First-principles data

Within r2SCAN+rVV10, Mn single atom on freestanding graphene with a one-hexagon pore whose 6 edge atoms are singly passivated by H (at the transition state for passing through) (remark: the highest hop lies on one face, not in the crossing) is found to have a distance from the sheet's mid-plane of 1.32 Å, a Bader charge of Mn of 0.78 e, a Hirshfeld moment of Mn of 4.69 μB and a net spin moment of 5 μB.
Within r²SCAN, a freestanding [100]-oriented nanowire, 0.61 nm in diameter, of rhodium monosilicide (Pnma) (12 atoms per repeat, as Rh6Si6, 300 K, current along the wire, by projection on atomic spheres) (remark: magnetic here, unlike the bulk, perhaps spuriously; functionals differ widely on its moments; another spin state competes) is found to have a share of the ballistic conductance (on the undercoordinated atoms) of 99.0 %.
An O atom (neighbours In at 2.07 Å (which has 5 O), In at 2.15 Å (5 O), In at 2.21 Å (6 O), In at 2.30 Å (6 O)) in amorphous In2O3 (defect-free, quenched sample 5, 1 eV broadening, energy scale calibrated to ZnO's measured peak) was studied in r2SCAN with half a core hole (remark: such values missed their lab check; a learned potential made the glass), where its onset of the O K-edge absorption (where the cross-section reaches 0.25 Mb) equals 531.13 eV, its centroid of the O K-edge absorption (over 528 to 548 eV) equals 538.57 eV, its peak energy of the O K-edge absorption (1st of 2 peaks) equals 533.2 eV and its peak energy of the O K-edge absorption (2nd of 2 peaks) equals 540.5 eV.
Within r2SCAN+rVV10, the reaction O-H* + AlCl3 → O-AlCl2* + HCl (first ligand exchange) on hydroxylated w-ZnO(10-10) (3.0 terminal OH, 3.0 bridging OH and 3.0 H2O per nm²) (1.34 nm² cell) (remark: this method missed its lab check on barriers; other bonds change too) is found to have an activation barrier (from an intermediate) of 0.83 eV, a transition-state energy (relative to the separated reactants) of -2.07 eV, a reverse barrier (from an intermediate) of 0.88 eV and an overall barrier (largest rise from any state to a later one, desorption included) of 1.14 eV.
Within rev-vdW-DF2, an ordered monolayer of the carboxylic acid C5H10O2 (R-COOH → RCOO* + ½ H2, R = butyl) on bare Ir(111) (remark: not checked against measurements; a thicker slab probably binds a little more strongly; a small difference, which magnifies errors) is found to have a reaction energy per added molecule (on going from 3.93 to 4.49 per nm², negative if favourable) of -1.0 eV and a reaction energy per added molecule (on going from 4.49 to 5.24 per nm², negative if favourable) of -0.9 eV.
Within PBEsol + Kubo-Greenwood, randomly placed Zn atoms on Co sites in CoSi2 (Fm-3m) (2.9 per 100 lattice sites, or 9% of the Co sites, atoms at rest, averaged over directions) (remark: the extrapolation to zero broadening is over 20% unsure) is found to have a residual resistivity of 7.8 μΩ cm and a residual resistivity per defect concentration of 2.7 μΩ cm per % of sites.
the product complex of the gas-phase protolysis MoH2(EtCp)2 + N2H4 → MoH2(NH2NH)(EtCp) + EtCpH (singlet; EtCpH: 1-ethylcyclopentadiene) was studied in ωB97X-D3(BJ), where its entropy at 298 K and 1 bar relative to the separated reactants equals -186.3 J/(mol K) and its total Hirshfeld charge on the first reactant's atoms equals -0.04 e.
a two-layer SnSSe on PtSe2 heterostructure in the AbC CaB stacking, with Se-Sn-S sequence from the bottom in the top layer (sites lettered from the bottom, anions in capitals, strained to a common lattice) was studied in optB86b-vdW (remark: not checked against measurements), where its electrostatic potential step (vacuum above minus below) equals -270.3 mV.